Calculated properties

## C_S/V_S complex (vacancy on the opposite side of the layer) in free-standing monolayer 2H-WS<sub>2</sub>
r2SCAN+rVV10 results
stable charge state at midgap Fermi level: 0.00 e

## Hf substitutional at the Mo site of freestanding single-layer 2H-MoS<sub>2</sub>
rev-vdW-DF2 results
stable charge state at midgap Fermi level: -1 e

## In substitutional at the Se site of freestanding single-layer 2H-MoSe<sub>2</sub>
r2SCAN+rVV10 results
stable charge state at midgap Fermi level: 0.00 e

## an adatom of Bi on free-standing monolayer phosphorene
rev-vdW-DF2 results
stable charge state at midgap Fermi level: 0.00 e

## coplanar Se vacancy pair on neighbouring sites in free-standing 1T-HfSe<sub>2</sub> monolayer
rev-vdW-DF2 results
remark: a further charge may be stable
stable charge state at midgap Fermi level: 1 e

## adsorbed oxygen atom on freestanding single-layer WSe<sub>2</sub> (2H phase) under a biaxial tensile strain of 4%
dielectric-dependent range-separated hybrid r2SCAN results
remark: a charge is only barely stable
stable charge state at midgap Fermi level: 0.00 e
most positive stable charge state: 1 e
lower limit of the stable charge-state range: -1 e

## interstitial Te inside the layer of free-standing monolayer GaTe
rev-vdW-DF2 results
stable charge state at midgap Fermi level: 0.00 e

## yttrium ad-atom on a free-standing single sheet of hexagonal BN
HSE06 results
remark: a further charge may be stable
stable charge state at midgap Fermi level: 0.00 e
most positive stable charge state: 1 e
lower limit of the stable charge-state range: -1 e

## an adatom of Se on free-standing monolayer InSe
rev-vdW-DF2 results
stable charge state at midgap Fermi level: 0.00 e

## vacancy of S beside a vacancy of S across the layer in free-standing monolayer GeS (puckered)
HSE06 results
stable charge state at midgap Fermi level: 0.00 e
most positive stable charge state: 1 e
lower limit of the stable charge-state range: -2 e

## O<sub>2</sub>-substituted 1T-PtS<sub>2</sub> single layer, O<sub>2</sub> on the S sublattice, free-standing
dielectric-dependent range-separated hybrid r2SCAN results
stable charge state at midgap Fermi level: 0.00 e
most positive stable charge state: 1 e
lower limit of the stable charge-state range: -1 e

## Co substitutional at the Te site of freestanding single-layer 2H-MoTe<sub>2</sub>
HSE06 results
stable charge state at midgap Fermi level: 0.00 e
most positive stable charge state: 1 e
lower limit of the stable charge-state range: -1 e

## free-standing SnO monolayer with an Sn adatom
dielectric-dependent range-separated hybrid r2SCAN results
remark: a further charge may be stable; a charge is only barely stable
stable charge state at midgap Fermi level: 0.00 e
most positive stable charge state: 1 e
lower limit of the stable charge-state range: -2 e

## Hf adatom on a freestanding 1T-phase SnS<sub>2</sub> monolayer
dielectric-dependent range-separated hybrid r2SCAN results
stable charge state at midgap Fermi level: 2 e
most positive stable charge state: 2 e
lower limit of the stable charge-state range: -2 e